Computed values

silver hexafluorogermanate (Ag2GeF6) (P321) by HSE06 => ΔE_f -2.0 eV per atom
Ba3InN (Pm-3m) by r²SCAN => ΔE_f -0.5 eV per atom
Sr2TbMoO6 (C2/m) by r2SCAN+U => ΔE_f -3.1 eV per atom
Mg2Pd6B (P63mc) by r²SCAN => ΔE_f -0.6 eV per atom